* CCHCHCHC_ad on the NiAl(110) facet terminated by both Al and Ni and already bearing O adatoms at an areal density of 8.5 nm⁻², 0.94 nm² cell: optB88-vdW//rev-vdW-DF2 (remark: the same calculation in rev-vdW-DF2 missed its lab check on clean surfaces; the layer rearranges into a higher form than its reference, and a lower one may exist) formation energy with CH4(g) and H2(g) as reference states 6.86 eV, change in adsorbate binding energy from the clean surface (positive = weakened, negative = strengthened) 0.51 eV
* clean Rh(111), surface Rh atom (bonded to 9 Rh, and to In of the adsorbate; level with the adsorbate-free surface's top heavy atom; one of 3 alike) beside the adsorbed product of the step InMe3 → InMe2* + Me*, coverage 1.01 per nm²: r²SCAN+rVV10 (remark: the product may have lower forms) lower end of the Rh–Rh bond-length range 2.63 angstrom, largest bonded Rh–Rh distance 2.73 angstrom, r(Rh_surf–In_ads) 2.76 angstrom
* F_O defect in a-In-Ga-Zn-O with a cation ratio of In:Ga:Zn = 1:3:6, at an O site originally bonded to Ga at 1.87 Å, Ga at 1.92 Å, Zn at 2.02 Å, In at 2.42 Å, Fermi level at the conduction band minimum, against ½F2 and ½O2: DD-PBE0 (remark: a learned potential made the glass; not checked against measurements; one site in one model; may include the glass's own relaxation) formation energy at charge +1 0.23 eV
* an isolated pair of neutral Ne and Na atoms, lowest electronic state found, relative to the separate atoms: scalar-relativistic MP2 (remark: not checked against measurements) E_int at R = 0.8 Å 84.28 eV, E_int at R = 0.9 Å 56.77 eV, E_int at R = 1 Å 35.11 eV, E_int at R = 1.1 Å 21.50 eV, E_int at R = 1.2 Å 13.19 eV, E_int at R = 1.3 Å 8.128 eV
* amorphous Al2O3 with 7.2 F atoms/nm², C atom (bonded to 3 H and Ga, and to Al of the surface) of intact adsorbed GaMe3, coverage 0.90 per nm²: HSE06 ΔSCF on r²SCAN+rVV10 geometries (remark: its lab check passed, but had no case like this; one small patch, and a learned potential made the glass; the surface is metastable, as it has a lower form; at best metastable, as a reacted form is lower; a bond of the surface opens) BE(C 1s) relative to E_vac of the surface prior to adsorption (single-line experimental calibration) 290.77 eV
* bare NiSi (010) substrate (Pnma axes, b < a, c), surface Ni atom (bonded to 4 Si, and to Cl of the adsorbate; 0.1 Å above the adsorbate-free surface's top heavy atom; one of 2 alike) beside reacted MoCl5 (split into Cl4Mo (on Ni and Si) and Cl (on Si)), coverage 0.89 per nm²: PBEsol ΔSCF on r²SCAN+rVV10 geometries (remark: its lab check passed, but had no case like this; the thin slab distorts; the surface is metastable, as it has a lower form; its calibration, in a metal, may not carry over; other products may be lower) binding energy E_b of the nickel 2p3/2 level with respect to the Fermi energy after calibration to one experimental line 852.75 eV
* amorphous oxide with a metal composition of In:Ga:Zn = 2:1:3, O atom (bonded to 1 In, 1 Ga and 1 Zn; 3.24 Å from the defect) at an O vacancy holding one H (charge +1; as H on metal; the missing O was bonded to 2 In, 1 Ga and 1 Zn; nearest metals In at 2.1 Å, In at 2.3 Å, Ga at 2.3 Å, Zn at 3.0 Å and Zn at 3.4 Å): LAK on r²SCAN geometries (remark: such values missed their lab check; a learned potential made the glass) nuclear quadrupole coupling constant C_Q of ¹⁷O 4.08 MHz
* amorphous HfO2 with 6.7 OH per nm², carrying the product of Ru(dmbd)(CO)3 → Ru(dmbd)(CO)2* + CO, reaction Ru(dmbd)(CO)2* + H2 → RuH(CO)2(dmbd·H)* (and then RuC8H12O2 leaves to the gas), 1.19 nm² cell, gas at 10 Pa: transition-state theory on rev-vdW-DF2//r²SCAN+rVV10 (remark: not checked against measurements; an upper limit; one patch of a glass that a learned potential made; the precursor's own reaction is doubtful; the saddle may be that of another motion) log10 of the net rate per site in s⁻¹ at 150 °C, ignoring competing reactions -3.9, log10 of the net rate per site in s⁻¹ at 250 °C, ignoring competing reactions -2.1, log10 of the net rate per site in s⁻¹ at 350 °C, ignoring competing reactions -0.8, log10 of the net rate per site in s⁻¹ at 450 °C, ignoring competing reactions 0.1
* hexagonal La2O3 (P-3m1), C on O's site, on the 1a site with 6 La + 6 O neighbours at a mean 2.94 Å: r²SCAN with HSE06 band edges (remark: r2SCAN misplaces the host's 4f levels; the host's gap may be too narrow) (+4/+2) level relative to the valence band maximum 2.39 eV, (+4/+2) level's depth below the conduction band minimum 2.89 eV, (+2/0) level relative to the valence band maximum 2.84 eV, (+2/0) level's depth below the conduction band minimum 2.45 eV, (0/-1) level relative to the valence band maximum 2.99 eV, (0/-1) level's depth below the conduction band minimum 2.29 eV
* O vacancy in the interfacial region of orthorhombic HfO2(100) on amorphous SiO2, 0.3 Å into the orthorhombic HfO2 from interface 1, total charge +1, reaction: H in the O vacancy → the vacancy + H on a nearby anion: HSE06 + transition-state theory with a kT/h prefactor (remark: one path at one site in one model; not checked against measurements) log10(k_f/s⁻¹) with zero-point energy correction at 125 °C -1.5, log10(k_f/s⁻¹) with zero-point energy correction at 400 °C 4.6, log10(k_reverse [s⁻¹]) at 125 °C, incl. ZPE 5.2, log10(k_reverse [s⁻¹]) at 400 °C, incl. ZPE 8.6
* perovskite compound KNbO3, (001) film at +1% biaxial strain, space group Amm2, pseudocubic axes a ≤ b, single domain at 0 K and fixed strain: DFT-PBEsol (remark: the same calculation in r2SCAN+rVV10 missed its lab check; functionals disagree over twofold along one direction; the cell is polar, so this may be a frozen ferroelectric's response) lowest principal static dielectric constant 21.4, intermediate principal static dielectric constant 31.6, ε_static (largest eigenvalue) 380
* gas-phase reaction [La(vinyl)3]2 → 2 La(vinyl)3: a collision-limit estimate on ωB97M(2)//PBE0-D3(BJ) (remark: not checked against measurements) log10 of the upper limit to the high-pressure-limit rate constant (s⁻¹) at 200 °C -2.2, log10 of the upper limit to the high-pressure-limit rate constant (s⁻¹) at 300 °C 1.7, log10 of the upper limit to the high-pressure-limit rate constant (s⁻¹) at 400 °C 4.3
* substitution step from [Si(OH)4] + C6H6O to [Si(C6H5O)(OH)3] + H2O in water, ligand, in any protonation state: phenolate: ωB97M-V/SMD//B3LYP-D4 with no outer waters (remark: not checked against measurements, and ωB97M-V/SMD's mean absolute error on binding constants is 8.1 log units) log K value for the reaction at 25 °C -3.7, Δ_rG⦵(25 °C) 21.0 kJ mol⁻¹
* amorphous oxide with a metal composition of In:Ga:Zn = 3:1:2, O atom (bonded to 3 In and 1 Zn; to 2 In and 1 Zn without the defect; 2.89 Å from the defect) at an O vacancy (charge +2; the missing O was bonded to 1 In and 3 Zn; nearest metals Zn at 2.2 Å, In at 2.3 Å, Zn at 2.5 Å, Zn at 2.5 Å and Zn at 3.4 Å): LAK on r²SCAN geometries (remark: such values missed their lab check; a learned potential made the glass) nuclear quadrupole coupling constant C_Q of ¹⁷O 3.42 MHz
* antipolar orthorhombic (Pbca) ZrO2 with Ca on 3.12% of the cation sites and compensating vacancies on 1.56% of the O sites, clamped to the polar phase's (111) plane at +3% biaxial strain, in its own lowest orientation, one quasi-random Zr31CaO63 cell: DFT (LDA) (remark: not checked against measurements) smallest of the three pseudocubic lattice parameters 5.071 angstrom, second-longest pseudocubic lattice parameter 5.103 angstrom, longest pseudocubic lattice parameter 5.280 angstrom
* low-density a-InGaZnO4 (4.75 g/cm³) with interstitial H, 168-atom sample no. 4, Fermi level at the conduction band minimum, against ½H2: DFT-r2SCAN (remark: a learned potential made the glass; not checked against measurements) formation energy at the most stable site in charge state +1 -1.15 eV, energy of formation at the most favourable site (charge -1, only the hydride included at -1) 0.16 eV, formation energy of the charge -1 defect at its most stable site as an OH group with two electrons trapped alongside -0.16 eV